rev-vdW-DF2 run on dissociation of adsorbed Hf(NH2)I4 into adsorbed Hf(NH2)I3 and I on the Hf/N-terminated HfN(100) surface finished: Hf-I distance in the transition state (breaking bond) = 4.20 Å, magnitude of the transition state's imaginary frequency (rigid slab) = 19 cm-1, net Bader charge on the adsorbate in the transition state = -1.22 e, zero-point correction to the forward barrier = -0.01 eV